DFT results

| formula | system | functional | remark | ¹⁷O quadrupole coupling constant (C_Q) [MHz] |
|---|---|---|---|---|
| amorphous InGaZnO4 | O atom (bonded to 2 In and 2 Zn; 3.04 Å from the defect) at interstitial H (charge -1; as a hydroxyl; nearest metals Zn at 2.2 Å, Ga at 2.2 Å, Ga at 2.6 Å, Zn at 2.8 Å and In at 3.1 Å) | LAK on r2SCAN geometries | such values missed their lab check; a learned potential made the glass; metals trap two of the electrons, and in HSE06 such forms are almost never as stable as charge +1; includes a lasting rearrangement of the glass | 1.55 |